A titanium substitutional on zinc in zinc(II) oxide (minimum-energy configuration at every charge state) was studied in HSE06 (remark: not checked against measurements), where its change in defect formation energy at -1.5% volumetric strain under hydrostatic deformation, charge state +2, Fermi level at the VBM equals 104 meV, its change in defect formation energy at +1.5% volumetric strain under hydrostatic deformation, charge state +2, Fermi level at the VBM equals -105 meV, its change in defect formation energy at -2% biaxial strain in the (001) plane for charge state +2, with the Fermi level at the VBM equals 213 meV, its change in defect formation energy at +2% biaxial strain in the (001) plane for charge state +2, with the Fermi level at the VBM equals -238 meV, its change in defect formation energy at -1% strain under uniaxial stress along [100], charge state +2, Fermi level at the VBM equals 65 meV and its change in defect formation energy at +1% strain under uniaxial stress along [100], charge state +2, Fermi level at the VBM equals 0 meV.
The hydrogen-aluminum pair (H<sub>i</sub>–Al<sub>Si</sub>) in elemental silicon (minimum-energy configuration at every charge state) was studied in HSE06, where its formation energy change ΔE<sub>form</sub> of the defect in charge state 0 for a -1.5% hydrostatic change in cell volume equals 111 meV, its formation energy change ΔE<sub>form</sub> of the defect in charge state 0 for a +1.5% hydrostatic change in cell volume equals -112 meV, its strain-induced change in formation energy of the defect in charge state 0, most favourable orientation, (001) biaxial strain of -2% equals 157 meV, its change in defect formation energy at -1% strain under uniaxial stress along [110] for charge state 0, most favorable orientation equals 32 meV and its change in defect formation energy at +1% strain under uniaxial stress along [110] for charge state 0, most favorable orientation equals -56 meV.
The oxygen-hydrogen pair (O<sub>i</sub>–H<sub>i</sub>) in corundum (aluminium oxide) (minimum-energy configuration at every charge state) was studied in HSE06 (remark: not checked against measurements), where its change in defect formation energy at -1.5% volumetric strain under hydrostatic deformation, charge state -1, Fermi level at the VBM equals 306 meV, its change in defect formation energy at +1.5% volumetric strain under hydrostatic deformation, charge state -1, Fermi level at the VBM equals -304 meV, its change in defect formation energy at -2% biaxial strain in the (001) plane for charge state -1, with the Fermi level at the VBM equals 454 meV, its change in defect formation energy at +2% biaxial strain in the (001) plane for charge state -1, with the Fermi level at the VBM equals -696 meV, its strain-induced shift in formation energy for the lowest-energy defect orientation, uniaxial stress along [100], -1% strain, q = -1, E<sub>F</sub> = E<sub>VBM</sub> equals 34 meV and its strain-induced shift in formation energy for the lowest-energy defect orientation, uniaxial stress along [100], +1% strain, q = -1, E<sub>F</sub> = E<sub>VBM</sub> equals -215 meV.
Si on Hf's site next to interstitial O in HfZrO4 [Pc] (an ordered alloy, in its lowest form at each charge) was studied in HSE06 (remark: not checked against measurements), where its change in defect formation energy at -1.5% volumetric strain under hydrostatic deformation, charge state +2, Fermi level at the VBM equals 179 meV, its change in defect formation energy at +1.5% volumetric strain under hydrostatic deformation, charge state +2, Fermi level at the VBM equals -194 meV, its change in defect formation energy at -2% biaxial strain in the (001) plane for charge state +2, with the Fermi level at the VBM equals 293 meV, its change in defect formation energy at +2% biaxial strain in the (001) plane for charge state +2, with the Fermi level at the VBM equals -430 meV, its change in defect formation energy at -1% strain under uniaxial stress along [100], charge state +2, Fermi level at the VBM equals 105 meV and its change in defect formation energy at +1% strain under uniaxial stress along [100], charge state +2, Fermi level at the VBM equals -114 meV.
A hafnium substitutional on nickel in CaF2-type nickel disilicide was studied in PBEsol (remark: not checked against measurements), where its ΔE^f (hydrostatic, ΔV/V<sub>0</sub> = -1.5%) equals 304 meV, its ΔE^f (hydrostatic, ΔV/V<sub>0</sub> = +1.5%) equals -300 meV, its formation energy relative to the unstrained crystal at -2% biaxial strain in the (001) plane equals 210 meV, its formation energy relative to the unstrained crystal at +2% biaxial strain in the (001) plane equals -288 meV, its formation energy change ΔE<sub>form</sub> (uniaxial stress ∥ [100], -1% strain) equals 16 meV and its formation energy change ΔE<sub>form</sub> (uniaxial stress ∥ [100], +1% strain) equals -47 meV.
Within HSE06, the oxygen-hydrogen pair (O<sub>i</sub>–H<sub>i</sub>) in zincblende Si<sub>0.5</sub>Ge<sub>0.5</sub> [F-43m] (ordered alloy, lowest-energy configuration for each charge state) (remark: not checked against measurements) is found to have a change in defect formation energy at -1.5% volumetric strain under hydrostatic deformation, charge state +1, Fermi level at the VBM of 134 meV, a change in defect formation energy at +1.5% volumetric strain under hydrostatic deformation, charge state +1, Fermi level at the VBM of -130 meV, a formation energy shift for q = +1 at E<sub>F</sub> = E<sub>V</sub> under -2% in-plane biaxial strain on (001), energetically preferred orientation of 313 meV, a formation energy shift for q = +1 at E<sub>F</sub> = E<sub>V</sub> under +2% in-plane biaxial strain on (001), energetically preferred orientation of -68 meV, a strain-induced shift in formation energy for the lowest-energy defect orientation, uniaxial stress along [110], -1% strain, q = +1, E<sub>F</sub> = E<sub>VBM</sub> of 74 meV and a strain-induced shift in formation energy for the lowest-energy defect orientation, uniaxial stress along [110], +1% strain, q = +1, E<sub>F</sub> = E<sub>VBM</sub> of -65 meV.
Within HSE06, a nickel substitutional on yttrium in cubic yttrium(III) oxide (minimum-energy configuration at every charge state) (remark: the supercell may bias an open shell's anisotropy; not checked against measurements) is found to have a change in defect formation energy at -1.5% volumetric strain under hydrostatic deformation, charge state -1, Fermi level at the VBM of -99 meV, a change in defect formation energy at +1.5% volumetric strain under hydrostatic deformation, charge state -1, Fermi level at the VBM of 90 meV, a formation energy shift for q = -1 at E<sub>F</sub> = E<sub>V</sub> under -2% in-plane biaxial strain on (001), energetically preferred orientation of -187 meV, a formation energy shift for q = -1 at E<sub>F</sub> = E<sub>V</sub> under +2% in-plane biaxial strain on (001), energetically preferred orientation of 44 meV, a strain-induced shift in formation energy for the lowest-energy defect orientation, uniaxial stress along [110], -1% strain, q = -1, E<sub>F</sub> = E<sub>VBM</sub> of -52 meV and a strain-induced shift in formation energy for the lowest-energy defect orientation, uniaxial stress along [110], +1% strain, q = -1, E<sub>F</sub> = E<sub>VBM</sub> of -2 meV.
Nickel on a lattice site in platinum was studied in PBEsol (remark: this method missed its lab check), where its ΔE^f (hydrostatic, ΔV/V<sub>0</sub> = -1.5%) equals -108 meV, its ΔE^f (hydrostatic, ΔV/V<sub>0</sub> = +1.5%) equals 99 meV, its formation energy relative to the unstrained crystal at -2% biaxial strain in the (111) plane equals -121 meV, its formation energy relative to the unstrained crystal at +2% biaxial strain in the (111) plane equals 99 meV, its formation energy change ΔE<sub>form</sub> (uniaxial stress ∥ [100], -1% strain) equals -13 meV and its formation energy change ΔE<sub>form</sub> (uniaxial stress ∥ [100], +1% strain) equals 11 meV.
The vacancy-vacancy pair (V<sub>Zn</sub>–V<sub>O</sub>) in indium gallium zinc oxide [P2/m] (ordered cation arrangement, most stable geometry at each charge q) was studied in HSE06 (remark: not checked against measurements), where its formation energy change ΔE<sub>form</sub> of the defect in charge state 0 for a -1.5% hydrostatic change in cell volume equals -10 meV, its formation energy change ΔE<sub>form</sub> of the defect in charge state 0 for a +1.5% hydrostatic change in cell volume equals -13 meV, its E<sub>form</sub>(ε<sub>biax</sub> = -2%) − E<sub>form</sub>(ε<sub>biax</sub> = 0), (001) plane, q = 0 equals 200 meV, its E<sub>form</sub>(ε<sub>biax</sub> = +2%) − E<sub>form</sub>(ε<sub>biax</sub> = 0), (001) plane, q = 0 equals -258 meV, its strain-induced shift in formation energy for charge state q = 0, uniaxial stress along [100], ε = -1% equals 74 meV and its strain-induced shift in formation energy for charge state q = 0, uniaxial stress along [100], ε = +1% equals -80 meV.
The fluorine-carbon pair (F<sub>O</sub>–C<sub>O</sub>) in o-hafnium dioxide [Pca2<sub>1</sub>] (minimum-energy configuration at every charge state) was studied in HSE06 (remark: not checked against measurements), where its change in defect formation energy at -1.5% volumetric strain under hydrostatic deformation, charge state +1, Fermi level at the VBM equals 144 meV, its change in defect formation energy at +1.5% volumetric strain under hydrostatic deformation, charge state +1, Fermi level at the VBM equals -153 meV, its change in defect formation energy at -2% biaxial strain in the (001) plane for charge state +1, with the Fermi level at the VBM equals 171 meV, its change in defect formation energy at +2% biaxial strain in the (001) plane for charge state +1, with the Fermi level at the VBM equals -228 meV, its change in defect formation energy at -1% strain under uniaxial stress along [100], charge state +1, Fermi level at the VBM equals -25 meV and its change in defect formation energy at +1% strain under uniaxial stress along [100], charge state +1, Fermi level at the VBM equals 15 meV.
Silicon on a lattice site in tantalum metal [Im-3m] was studied in PBEsol (remark: this method missed its lab check), where its ΔE^f (hydrostatic, ΔV/V<sub>0</sub> = -1.5%) equals -90 meV, its ΔE^f (hydrostatic, ΔV/V<sub>0</sub> = +1.5%) equals 85 meV, its formation energy relative to the unstrained crystal at -2% biaxial strain in the (110) plane equals -164 meV, its formation energy relative to the unstrained crystal at +2% biaxial strain in the (110) plane equals 65 meV, its formation energy change ΔE<sub>form</sub> (uniaxial stress ∥ [100], -1% strain) equals -23 meV and its formation energy change ΔE<sub>form</sub> (uniaxial stress ∥ [100], +1% strain) equals 8 meV.
Within HSE06, the hydrogen-carbon pair (H<sub>i</sub>–C<sub>O</sub>) in m-zirconium oxide (minimum-energy configuration at every charge state) (remark: not checked against measurements) is found to have a change in defect formation energy at -1.5% volumetric strain under hydrostatic deformation, charge state -1, Fermi level at the VBM of 140 meV, a change in defect formation energy at +1.5% volumetric strain under hydrostatic deformation, charge state -1, Fermi level at the VBM of -118 meV, a change in defect formation energy at -2% biaxial strain in the (001) plane for charge state -1, with the Fermi level at the VBM of 314 meV, a change in defect formation energy at +2% biaxial strain in the (001) plane for charge state -1, with the Fermi level at the VBM of -234 meV, a change in defect formation energy at -1% strain under uniaxial stress along [100], charge state -1, Fermi level at the VBM of 67 meV and a change in defect formation energy at +1% strain under uniaxial stress along [100], charge state -1, Fermi level at the VBM of -63 meV.
A phosphorus substitutional on oxygen in bixbyite indium sesquioxide [Ia-3] (minimum-energy configuration at every charge state) was studied in HSE06 (remark: not checked against measurements), where its change in defect formation energy at -1.5% volumetric strain under hydrostatic deformation, charge state +1, Fermi level at the VBM equals 259 meV, its change in defect formation energy at +1.5% volumetric strain under hydrostatic deformation, charge state +1, Fermi level at the VBM equals -257 meV, its formation energy shift for q = +1 at E<sub>F</sub> = E<sub>V</sub> under -2% in-plane biaxial strain on (001), energetically preferred orientation equals 0 meV, its formation energy shift for q = +1 at E<sub>F</sub> = E<sub>V</sub> under +2% in-plane biaxial strain on (001), energetically preferred orientation equals -542 meV, its strain-induced shift in formation energy for the lowest-energy defect orientation, uniaxial stress along [110], -1% strain, q = +1, E<sub>F</sub> = E<sub>VBM</sub> equals -34 meV and its strain-induced shift in formation energy for the lowest-energy defect orientation, uniaxial stress along [110], +1% strain, q = +1, E<sub>F</sub> = E<sub>VBM</sub> equals -145 meV.
Within PBEsol, a tin substitutional on silicon in B20 cobalt monosilicide [P2<sub>1</sub>3] (remark: not checked against measurements) is found to have a ΔE^f (hydrostatic, ΔV/V<sub>0</sub> = -1.5%) of 220 meV, a ΔE^f (hydrostatic, ΔV/V<sub>0</sub> = +1.5%) of -212 meV, a formation energy relative to the unstrained crystal at -2% biaxial strain in the (001) plane of 375 meV, a formation energy relative to the unstrained crystal at +2% biaxial strain in the (001) plane of -329 meV, a formation energy change ΔE<sub>form</sub> (uniaxial stress ∥ [100], -1% strain) of 65 meV and a formation energy change ΔE<sub>form</sub> (uniaxial stress ∥ [100], +1% strain) of -61 meV.
Within HSE06, the hydrogen-nitrogen pair (H<sub>i</sub>–N<sub>O</sub>) in cuprite (dicopper oxide) (minimum-energy configuration at every charge state) (remark: not checked against measurements) is found to have a formation energy change ΔE<sub>form</sub> of the defect in charge state 0 for a -1.5% hydrostatic change in cell volume of 16 meV, a formation energy change ΔE<sub>form</sub> of the defect in charge state 0 for a +1.5% hydrostatic change in cell volume of -19 meV, a strain-induced change in formation energy of the defect in charge state 0, most favourable orientation, (001) biaxial strain of -2% of -14 meV, a strain-induced change in formation energy of the defect in charge state 0, most favourable orientation, (001) biaxial strain of +2% of -50 meV, a change in defect formation energy at -1% strain under uniaxial stress along [110] for charge state 0, most favorable orientation of -13 meV and a change in defect formation energy at +1% strain under uniaxial stress along [110] for charge state 0, most favorable orientation of -22 meV.
A manganese substitutional on silicon in β-trisilicon tetranitride (minimum-energy configuration at every charge state) was studied in HSE06 (remark: the supercell may bias an open shell's anisotropy; not checked against measurements), where its change in defect formation energy at -1.5% volumetric strain under hydrostatic deformation, charge state -1, Fermi level at the VBM equals 183 meV, its change in defect formation energy at +1.5% volumetric strain under hydrostatic deformation, charge state -1, Fermi level at the VBM equals -183 meV, its change in defect formation energy at -2% biaxial strain in the (001) plane for charge state -1, with the Fermi level at the VBM equals 278 meV, its change in defect formation energy at +2% biaxial strain in the (001) plane for charge state -1, with the Fermi level at the VBM equals -330 meV, its strain-induced shift in formation energy for the lowest-energy defect orientation, uniaxial stress along [100], -1% strain, q = -1, E<sub>F</sub> = E<sub>VBM</sub> equals -16 meV and its strain-induced shift in formation energy for the lowest-energy defect orientation, uniaxial stress along [100], +1% strain, q = -1, E<sub>F</sub> = E<sub>VBM</sub> equals -85 meV.
A titanium interstitial in gallium(III) arsenide (minimum-energy configuration at every charge state) was studied in HSE06, where its change in defect formation energy at -1.5% volumetric strain under hydrostatic deformation, charge state +2, Fermi level at the VBM equals 108 meV, its change in defect formation energy at +1.5% volumetric strain under hydrostatic deformation, charge state +2, Fermi level at the VBM equals -102 meV, its formation energy shift for q = +2 at E<sub>F</sub> = E<sub>V</sub> under -2% in-plane biaxial strain on (001), energetically preferred orientation equals 316 meV, its formation energy shift for q = +2 at E<sub>F</sub> = E<sub>V</sub> under +2% in-plane biaxial strain on (001), energetically preferred orientation equals 109 meV, its strain-induced shift in formation energy for the lowest-energy defect orientation, uniaxial stress along [110], -1% strain, q = +2, E<sub>F</sub> = E<sub>VBM</sub> equals 155 meV and its strain-induced shift in formation energy for the lowest-energy defect orientation, uniaxial stress along [110], +1% strain, q = +2, E<sub>F</sub> = E<sub>VBM</sub> equals 25 meV.
An oxygen interstitial in cubic diamond (carbon) (minimum-energy configuration at every charge state) was studied in HSE06, where its formation energy change ΔE<sub>form</sub> of the defect in charge state 0 for a -1.5% hydrostatic change in cell volume equals 429 meV, its formation energy change ΔE<sub>form</sub> of the defect in charge state 0 for a +1.5% hydrostatic change in cell volume equals -418 meV, its strain-induced change in formation energy of the defect in charge state 0, most favourable orientation, (001) biaxial strain of -2% equals 1025 meV, its strain-induced change in formation energy of the defect in charge state 0, most favourable orientation, (001) biaxial strain of +2% equals -965 meV, its change in defect formation energy at -1% strain under uniaxial stress along [110] for charge state 0, most favorable orientation equals 39 meV and its change in defect formation energy at +1% strain under uniaxial stress along [110] for charge state 0, most favorable orientation equals -445 meV.
An aluminum substitutional on germanium in rutile germanium oxide [P4<sub>2</sub>/mnm] (minimum-energy configuration at every charge state) was studied in HSE06 (remark: not checked against measurements), where its change in defect formation energy at -1.5% volumetric strain under hydrostatic deformation, charge state -1, Fermi level at the VBM equals -1 meV, its change in defect formation energy at +1.5% volumetric strain under hydrostatic deformation, charge state -1, Fermi level at the VBM equals 0 meV, its change in defect formation energy at -2% biaxial strain in the (001) plane for charge state -1, with the Fermi level at the VBM equals 18 meV, its change in defect formation energy at +2% biaxial strain in the (001) plane for charge state -1, with the Fermi level at the VBM equals -4 meV, its change in defect formation energy at -1% strain under uniaxial stress along [100], charge state -1, Fermi level at the VBM equals 8 meV and its change in defect formation energy at +1% strain under uniaxial stress along [100], charge state -1, Fermi level at the VBM equals 5 meV.
Within PBEsol, a vanadium substitutional on aluminum in θ-copper dialuminide [I4/mcm] (remark: it may have changed its form; not checked against measurements) is found to have a ΔE^f (hydrostatic, ΔV/V<sub>0</sub> = -1.5%) of -42 meV, a formation energy relative to the unstrained crystal at -2% biaxial strain in the (001) plane of -42 meV and a formation energy relative to the unstrained crystal at +2% biaxial strain in the (001) plane of 6 meV.
Palladium on a lattice site in elemental silver was studied in PBEsol (remark: this method missed its lab check), where its ΔE^f (hydrostatic, ΔV/V<sub>0</sub> = -1.5%) equals -30 meV, its ΔE^f (hydrostatic, ΔV/V<sub>0</sub> = +1.5%) equals 30 meV, its formation energy relative to the unstrained crystal at -2% biaxial strain in the (111) plane equals -22 meV, its formation energy relative to the unstrained crystal at +2% biaxial strain in the (111) plane equals 66 meV, its formation energy change ΔE<sub>form</sub> (uniaxial stress ∥ [100], -1% strain) equals -2 meV and its formation energy change ΔE<sub>form</sub> (uniaxial stress ∥ [100], +1% strain) equals 5 meV.
The phosphorus-phosphorus pair (P<sub>Si</sub>–P<sub>C</sub>) in 4H-carborundum (minimum-energy configuration at every charge state) was studied in HSE06 (remark: not checked against measurements), where its formation energy change ΔE<sub>form</sub> of the defect in charge state 0 for a -1.5% hydrostatic change in cell volume equals 239 meV, its formation energy change ΔE<sub>form</sub> of the defect in charge state 0 for a +1.5% hydrostatic change in cell volume equals -235 meV, its E<sub>form</sub>(ε<sub>biax</sub> = -2%) − E<sub>form</sub>(ε<sub>biax</sub> = 0), (001) plane, q = 0 equals 583 meV, its E<sub>form</sub>(ε<sub>biax</sub> = +2%) − E<sub>form</sub>(ε<sub>biax</sub> = 0), (001) plane, q = 0 equals -614 meV, its change in defect formation energy at -1% strain under uniaxial stress along [100] for charge state 0, most favorable orientation equals 78 meV and its change in defect formation energy at +1% strain under uniaxial stress along [100] for charge state 0, most favorable orientation equals -140 meV.
A gallium-site vacancy in gallium(III) nitride (minimum-energy configuration at every charge state) was studied in HSE06 (remark: the spin is unsure; not checked against measurements), where its change in defect formation energy at -1.5% volumetric strain under hydrostatic deformation, charge state +1, Fermi level at the VBM equals 122 meV, its change in defect formation energy at +1.5% volumetric strain under hydrostatic deformation, charge state +1, Fermi level at the VBM equals -133 meV, its change in defect formation energy at -2% biaxial strain in the (001) plane for charge state +1, with the Fermi level at the VBM equals 243 meV, its change in defect formation energy at +2% biaxial strain in the (001) plane for charge state +1, with the Fermi level at the VBM equals -217 meV, its strain-induced shift in formation energy for the lowest-energy defect orientation, uniaxial stress along [100], -1% strain, q = +1, E<sub>F</sub> = E<sub>VBM</sub> equals 81 meV and its strain-induced shift in formation energy for the lowest-energy defect orientation, uniaxial stress along [100], +1% strain, q = +1, E<sub>F</sub> = E<sub>VBM</sub> equals -20 meV.
A vacancy of Hf next to interstitial H in HfSiO4 [I41/amd] (in its lowest form at each charge) was studied in HSE06 (remark: not checked against measurements), where its change in defect formation energy at -1.5% volumetric strain under hydrostatic deformation, charge state -3, Fermi level at the VBM equals 191 meV, its change in defect formation energy at +1.5% volumetric strain under hydrostatic deformation, charge state -3, Fermi level at the VBM equals -235 meV, its change in defect formation energy at -2% biaxial strain in the (001) plane for charge state -3, with the Fermi level at the VBM equals 88 meV, its change in defect formation energy at +2% biaxial strain in the (001) plane for charge state -3, with the Fermi level at the VBM equals -356 meV, its strain-induced shift in formation energy for the lowest-energy defect orientation, uniaxial stress along [100], -1% strain, q = -3, E<sub>F</sub> = E<sub>VBM</sub> equals 28 meV and its strain-induced shift in formation energy for the lowest-energy defect orientation, uniaxial stress along [100], +1% strain, q = -3, E<sub>F</sub> = E<sub>VBM</sub> equals -80 meV.
A nitrogen substitutional on carbon in rocksalt titanium monocarbide was studied in PBEsol (remark: not checked against measurements), where its ΔE^f (hydrostatic, ΔV/V<sub>0</sub> = -1.5%) equals -32 meV, its ΔE^f (hydrostatic, ΔV/V<sub>0</sub> = +1.5%) equals 32 meV, its formation energy relative to the unstrained crystal at -2% biaxial strain in the (001) plane equals -70 meV, its formation energy relative to the unstrained crystal at +2% biaxial strain in the (001) plane equals 61 meV, its formation energy change ΔE<sub>form</sub> (uniaxial stress ∥ [100], -1% strain) equals -14 meV and its formation energy change ΔE<sub>form</sub> (uniaxial stress ∥ [100], +1% strain) equals 13 meV.
Within HSE06, P on Si's site next to a vacancy of O in α-quartz SiO2 [P3221] (in its lowest form at each charge) (remark: the supercell may bias an open shell's anisotropy; not checked against measurements) is found to have a formation energy change ΔE<sub>form</sub> of the defect in charge state 0 for a -1.5% hydrostatic change in cell volume of -26 meV, a formation energy change ΔE<sub>form</sub> of the defect in charge state 0 for a +1.5% hydrostatic change in cell volume of 22 meV, an E<sub>form</sub>(ε<sub>biax</sub> = -2%) − E<sub>form</sub>(ε<sub>biax</sub> = 0), (001) plane, q = 0 of -126 meV, a change in defect formation energy at -1% strain under uniaxial stress along [100] for charge state 0, most favorable orientation of -46 meV and a change in defect formation energy at +1% strain under uniaxial stress along [100] for charge state 0, most favorable orientation of 11 meV.
A zirconium substitutional on titanium in titanium mononitride was studied in PBEsol (remark: not checked against measurements), where its ΔE^f (hydrostatic, ΔV/V<sub>0</sub> = -1.5%) equals 162 meV, its ΔE^f (hydrostatic, ΔV/V<sub>0</sub> = +1.5%) equals -155 meV, its formation energy relative to the unstrained crystal at -2% biaxial strain in the (001) plane equals 372 meV, its formation energy relative to the unstrained crystal at +2% biaxial strain in the (001) plane equals -307 meV, its formation energy change ΔE<sub>form</sub> (uniaxial stress ∥ [100], -1% strain) equals 74 meV and its formation energy change ΔE<sub>form</sub> (uniaxial stress ∥ [100], +1% strain) equals -67 meV.
Within HSE06, the hydrogen-zirconium pair (H<sub>i</sub>–Zr<sub>Al</sub>) in aluminium nitride (minimum-energy configuration at every charge state) (remark: not checked against measurements) is found to have a change in defect formation energy at -1.5% volumetric strain under hydrostatic deformation, charge state -1, Fermi level at the VBM of 263 meV, a change in defect formation energy at +1.5% volumetric strain under hydrostatic deformation, charge state -1, Fermi level at the VBM of -257 meV, a change in defect formation energy at -2% biaxial strain in the (001) plane for charge state -1, with the Fermi level at the VBM of 808 meV, a change in defect formation energy at +2% biaxial strain in the (001) plane for charge state -1, with the Fermi level at the VBM of -827 meV, a strain-induced shift in formation energy for the lowest-energy defect orientation, uniaxial stress along [100], -1% strain, q = -1, E<sub>F</sub> = E<sub>VBM</sub> of 139 meV and a strain-induced shift in formation energy for the lowest-energy defect orientation, uniaxial stress along [100], +1% strain, q = -1, E<sub>F</sub> = E<sub>VBM</sub> of -159 meV.
Within PBEsol, a sulfur substitutional on titanium in C54 titanium disilicide (remark: not checked against measurements) is found to have a ΔE^f (hydrostatic, ΔV/V<sub>0</sub> = -1.5%) of 102 meV, a ΔE^f (hydrostatic, ΔV/V<sub>0</sub> = +1.5%) of -106 meV, a formation energy relative to the unstrained crystal at -2% biaxial strain in the (001) plane of 161 meV, a formation energy relative to the unstrained crystal at +2% biaxial strain in the (001) plane of -232 meV, a formation energy change ΔE<sub>form</sub> (uniaxial stress ∥ [100], -1% strain) of 26 meV and a formation energy change ΔE<sub>form</sub> (uniaxial stress ∥ [100], +1% strain) of -38 meV.
Within HSE06, the chlorine-carbon pair (Cl<sub>O</sub>–C<sub>O</sub>) in β-gallia [C2/m] (minimum-energy configuration at every charge state) (remark: not checked against measurements) is found to have a change in defect formation energy at -1.5% volumetric strain under hydrostatic deformation, charge state -1, Fermi level at the VBM of 347 meV, a change in defect formation energy at +1.5% volumetric strain under hydrostatic deformation, charge state -1, Fermi level at the VBM of -340 meV, a change in defect formation energy at -2% biaxial strain in the (001) plane for charge state -1, with the Fermi level at the VBM of 631 meV, a change in defect formation energy at +2% biaxial strain in the (001) plane for charge state -1, with the Fermi level at the VBM of -684 meV, a change in defect formation energy at -1% strain under uniaxial stress along [100], charge state -1, Fermi level at the VBM of 84 meV and a change in defect formation energy at +1% strain under uniaxial stress along [100], charge state -1, Fermi level at the VBM of -85 meV.
Within PBEsol, W on Zr's site in rock-salt ZrN [Fm-3m] (remark: not checked against measurements) is found to have a ΔE^f (hydrostatic, ΔV/V<sub>0</sub> = -1.5%) of -113 meV, a ΔE^f (hydrostatic, ΔV/V<sub>0</sub> = +1.5%) of 110 meV, a formation energy relative to the unstrained crystal at -2% biaxial strain in the (001) plane of -259 meV, a formation energy relative to the unstrained crystal at +2% biaxial strain in the (001) plane of 226 meV, a formation energy change ΔE<sub>form</sub> (uniaxial stress ∥ [100], -1% strain) of -52 meV and a formation energy change ΔE<sub>form</sub> (uniaxial stress ∥ [100], +1% strain) of 48 meV.
Within PBEsol, W on Al's site in B2 NiAl [Pm-3m] (remark: not checked against measurements) is found to have a ΔE^f (hydrostatic, ΔV/V<sub>0</sub> = -1.5%) of 78 meV, a ΔE^f (hydrostatic, ΔV/V<sub>0</sub> = +1.5%) of -72 meV, a formation energy relative to the unstrained crystal at -2% biaxial strain in the (001) plane of 67 meV, a formation energy relative to the unstrained crystal at +2% biaxial strain in the (001) plane of -71 meV, a formation energy change ΔE<sub>form</sub> (uniaxial stress ∥ [100], -1% strain) of 10 meV and a formation energy change ΔE<sub>form</sub> (uniaxial stress ∥ [100], +1% strain) of -11 meV.